Computed values

[DFT-HSE06] interstitial O in amorphous InGaZnO4, at a site where it rests at charge 0 as a peroxide ion, with O bonded to Ga at 1.91 Å, In at 2.13 Å, and O bonded to In at 2.19 Å, In at 2.33 Å (remark: a learned potential made the glass; not checked against measurements, and a related check on crystals missed; a single hole may be bound too weakly; one site in one model): E_c − ε(0/-) = 0.68 eV, ε(0/-) − E_v = 1.88 eV